Compound & Space group & Case & Method & Remark & Result \\
\hline
Pca2_1 ZrO$_2$:(Y,Sc) with 6.25% Y and 6.25% Sc on the cation sublattice and 3.12% charge-compensating V_O on the O sublattice & - & all stresses relaxed to zero, one SQS model Zr$_{28}$Y$_2$Sc$_2$O$_{62}$, homogeneous (not domain-wall) switching with polar and spacer layers swapped & r2SCAN+rVV10 & a more distorted form of the stress-free polar phase is lower & average anion displacement during polarization switching, measured against the cations 0.460 Å; effective anion charge averaged over the switching path -1.99 e \\
amorphous InZnO_x (In/Zn = 1/1) & - & In atom (neighbours O at 2.06, 2.09, 2.09, 2.15 and 2.20 Å; nearest metal Zn at 3.01 Å; 4.21 Å from the defect) at interstitial H (charge 0; as H on metal; nearest metals Zn at 1.7 Å, In at 2.2 Å, Zn at 2.3 Å, In at 2.6 Å and Zn at 2.9 Å) & LAK on r2SCAN geometries & a learned potential made the glass; the structure isn't a minimum in HSE06; this form is never the stable one in HSE06 & s-orbital spin population in the atom's PAW sphere -0.002 electrons; p-orbital spin population in the atom's PAW sphere 0.000 electrons; atomic d spin population ρ$_d$ within the PAW radius 0.002 electrons \\
isolated neutral K–Se atom pair & - & CM-frame energies, classical scattering off the repulsive wall of the lowest electronic state found & scalar-relativistic CCSD(T) & not checked against measurements & diffusion cross-section Q⁽¹⁾ at E = 100 eV 4.04 Å²; diffusion cross-section Q⁽¹⁾ at E = 300 eV 2.37 Å²; diffusion cross-section Q⁽¹⁾ at E = 1000 eV 1.14 Å² \\
asymmetric 27.8° grain boundary (2 -8 7)/(-10 4 1) (Σ13) in CsCl-type IrAl & - & - & r²SCAN & not checked against measurements & grain-boundary energy γ$_{GB}$ 1.67 J m-2 \\
CN* on Ru/Si-terminated RuSi(110) (CsCl-type) & - & slab cell with a surface area of 0.97 nm² & r2SCAN+rVV10//rev-vdW-DF2 & not checked against measurements; the surface itself rearranges; at best metastable in rev-vdW-DF2; a forced packing, past saturation & average formation energy per adsorbate at a coverage of 14.4 nm⁻², relative to gas-phase CH$_4$, NH$_3$ and H$_2$ 4.16 eV \\
gas-phase reaction WO2 → WO + O & - & - & a collision-limit estimate on ωB97M(2)//PBE0-D3(BJ) with Lindemann falloff & not checked against measurements; spin-orbit coupling is treated only roughly; a ground state's spin is unsure & upper-limit log10 k (k in s⁻¹) at 300 °C with 100 Pa of N$_2$ as bath gas -50.6 \\
hydrogenated amorphous SiCN with 39 atomic percent hydrogen (simulated as Si$_{36}$N$_{22}$C$_{28}$H$_{54}$) & - & reaction Si-H + H2S → Si-SH + H2 of one molecule with one Si-H bond, at one 1.49 Å bond picked for a low transition state, with the attacked Si bonded to 1 H, 2 N and 1 C, and the leaving H to 1 Si, with the molecule beside it, before it reacts & r2SCAN+rVV10 & the glass is a bond-switching model & Si–H distance (attacked atom to leaving atom) 1.49 Å; internuclear distance r between the attacked silicon and the sulfur of the attacking molecule 4.42 Å; interatomic distance between the reacting molecule's S and the migrating H 1.34 Å; r(H···H) between the transferring and leaving atoms 3.11 Å \\
an adlayer of CH3 on Si-terminated CoSi2(111) & - & 1.12 nm² cell & optB88-vdW//rev-vdW-DF2 & not checked against measurements; the surface itself rearranges; lies above a mixture of thinner and denser layers in rev-vdW-DF2; the thin slab's top layer has slid & mean adsorption energy (per adsorbate, negative for favorable adsorption) at a surface density of 5.4 nm⁻² -2.35 eV \\
tantalum nitride & P$\bar{6}$m2, hexagonal & WC-type, (10$\bar{1}$1)[$\bar{1}$2$\bar{1}$0] shear, other stress components relaxed & PBEsol & the same calculation in r2SCAN missed its lab check & τ$_{ideal}$ (true shear stress, first peak) 31.3 GPa \\
the gas-phase reaction MoCpH(CO)3 → MoH(CO)3 + Cp & - & - & ωB97M-V//PBE0-D3(BJ) & not checked against measurements & bond dissociation energy at 298 K (as an enthalpy) 495.6 kJ mol⁻¹; reaction free energy at 298 K and 1 bar 432 kJ mol⁻¹; reaction free energy at 500 K and 1 bar 388 kJ mol⁻¹; reaction free energy at 700 K and 1 bar 344 kJ mol⁻¹ \\
vacant N site near the boundary between SiO$_2$ and GaN(1$\bar{1}$00) & - & interface 2, 3.4 Å into GaN, 4×Ga coordination & TASK & one site in one model; a metastable level in HSE06; the same calculation in HSE06 missed its lab check & thermodynamic charge transition level ε(+3/+2) referenced to the GaN valence band maximum 0.18 eV; thermodynamic charge transition level ε(+2/+1) referenced to the GaN valence band maximum 0.01 eV \\
Rh(CO) adsorbed on RhSi(011) (MnP type, b < a < c setting) with Si termination & - & - & rev-vdW-DF2 & this method missed its lab check & formation energy referenced to solid Rh and gas-phase CH$_4$, H$_2$O and H$_2$ 1.33 eV \\